Ti7Sn4 (R-3m) was studied in r²SCAN, where its mean atoms-in-molecules (AIM) charge on Ti equals 0.88 e and its mean atoms-in-molecules (AIM) charge on Sn equals -1.54 e.

tetragonal InPtRhTi (I-4m2) was studied in r²SCAN, where its mean atoms-in-molecules (AIM) charge on Ti equals 1.51 e, its mean atoms-in-molecules (AIM) charge on Rh equals -0.78 e, its mean atoms-in-molecules (AIM) charge on Pt equals -1.27 e and its mean atoms-in-molecules (AIM) charge on In equals 0.54 e.

Within r²SCAN, orthorhombic SnIn5La6 (Immm) is found to have a mean atoms-in-molecules (AIM) charge on La of 1.20 e, a mean atoms-in-molecules (AIM) charge on In of -1.14 e and a mean atoms-in-molecules (AIM) charge on Sn of -1.50 e.

rhombohedral Np3Th5S8 (R-3m) was studied in r²SCAN, where its G equals 39.2 GPa, its E-modulus equals 105 GPa, its Poisson's ratio equals 0.34, its ρ equals 9.62 g/cm3, its inverse volume compressibility equals 109 GPa and its universal anisotropic index equals 8.5.

Within r²SCAN, tetragonal Au2AgSc2 (P4/mbm) is found to have a distance between the nearest scandium and gold atoms of 2.75 Å and a distance between the nearest silver and gold atoms of 2.97 Å.

Within r²SCAN, tetragonal Sn3Pt12Hf (P4/mmm) is found to have an ε′(633 nm) of 20 and an absorptive part ε_2 of the complex permittivity for 633 nm light of 38.

tetragonal Ga2Ca3 (P4/mbm) was studied in r²SCAN, where its mean Ca Bader volume equals 18.3 Å^3 and its mean Ga Bader volume equals 42.7 Å^3.

Within r2SCAN + SOC, C27H33N3O5 (P1) is found to have a valence-band spin splitting Δ_v of 0.00 meV and a conduction-band spin splitting of 0.00 meV.